First-principles data

clean Si(001)-2×1, strained by −1.5% in its plane, reaction SiH2Cl2(g) → SiHCl2* + H* (dissociative adsorption) at the two atoms of one dimer (bare Si and bare Si), 2.29 nm² cell / transition-state theory on HSE06-D3(BJ)//r2SCAN+rVV10 (remark: r2SCAN+rVV10 missed its lab check on barriers) / log10 of the rate constant of crossing the barrier in s⁻¹ (from the adsorbed state, 800 °C): 10.5 / log10 of the rate constant of crossing the barrier in s⁻¹ (from the adsorbed state, 1000 °C): 10.7